Computed values

hybrid DFT (HSE06) run on LaCuO3(001) surface (P21/c, monoclinic), d_slab = 12.5 Å finished: CBM depth below vacuum = 3.2 eV
SCAN+rVV10 run on Bi5SbSe3Te6 (Cm), sheet, 2 layers (remark: doubtful) finished: CBM depth below vacuum = 4.9 eV
hybrid DFT (HSE06) run on ordered HfS1.5Te0.5, freestanding sheet finished: CBM depth below vacuum = 4.8 eV
r²SCAN+D3(BJ) run on SrO3(100) surface (Aea2, orthorhombic), d_slab = 8.8 Å finished: CBM depth below vacuum = 1.4 eV
DFT (r2SCAN) run on Rb2ZrBr6 (Fm-3m), (111) surface, 12.3 Å film finished: CBM depth below vacuum = 3.5 eV
HISS run on MgCdZn2Te4(11-20) surface (P3m1, trigonal), d_slab = 8.8 Å finished: CBM depth below vacuum = 3.1 eV
HSE06+D3 run on MoSSe (Pmmn, orthorhombic), freestanding sheet, number of layers: 2 finished: CBM depth below vacuum = 3.9 eV
r²SCAN+rVV10 run on CsLi2BiBr6 (R-3), (11-20) surface, 10.4 Å film finished: CBM depth below vacuum = 3.8 eV
DFT-LDA run on HfSiC2(010) surface (Pmc21, orthorhombic), d_slab = 18.6 Å finished: CBM depth below vacuum = 3.8 eV
hybrid DFT (HSE06) run on Hg2Zn3SeTe4(11-20) surface (R3m, rhombohedral), d_slab = 4.4 Å finished: CBM depth below vacuum = 3.3 eV
HSE06+D3 run on La2PbI2 (R-3m, rhombohedral), freestanding sheet, 1 monolayer finished: CBM depth below vacuum = 4.0 eV
HISS run on Cu2SnBr6 (R-3, rhombohedral), freestanding sheet, number of layers: 3 finished: CBM depth below vacuum = 5.1 eV
N12-SX run on ordered Hf0.25Zr0.75S2, Te(S) (next to 3 Zr) in a sheet, 1 in every 24 substituted finished: CBM depth below vacuum = 4.9 eV
hybrid DFT (HSE06) run on Mg2GeSi2O8(001) surface (C2/m, monoclinic), d_slab = 7.6 Å finished: CBM depth below vacuum = 3.9 eV
WC run on Pb3Sn2S3Se2(110) surface (I4mm, tetragonal), d_slab = 5.9 Å finished: CBM depth below vacuum = 3.0 eV
hybrid DFT (HSE06) run on NaAg2Cl3 (I4/mmm), (100) surface, 7.8 Å film finished: CBM depth below vacuum = 3.2 eV